First-principles data

Ti2Co2Au2Al (I4/mmm) was studied in DFT (r2SCAN), where its formation energy per atom equals -0.41 eV atom⁻¹.
Within r²SCAN+rVV10, In2Ta3S6 (P-62m) is found to have a formation energy per atom of -1.07 eV atom⁻¹.